amorphous In-Ga-Zn-O (In:Ga:Zn = 2:3:1), O atom (bonded to 2 Ga and 1 Zn; 2.71 Å from the defect) at an O vacancy (charge +2; the missing O was bonded to 2 Ga and 1 Zn; nearest metals Ga at 2.0 Å, Zn at 2.1 Å, Zn at 2.7 Å, Ga at 3.2 Å and Ga at 3.2 Å) | HSE06 on r²SCAN geometries (remark: such values missed their lab check; a learned potential made the glass; includes a lasting rearrangement of the glass) | oxygen-17 quadrupolar coupling C_Q 5.05 MHz
gas-phase reaction of CuI with H2O giving the oxidative-addition product CuH(OH)I | ωB97X-D3(BJ) | transition-state entropy relative to the separated reactants at 298 K and 1 bar for the triplet pathway -107.9 J/(mol K) | zero-point correction to the triplet barrier height measured from the separated reactants -13.2 kJ/mol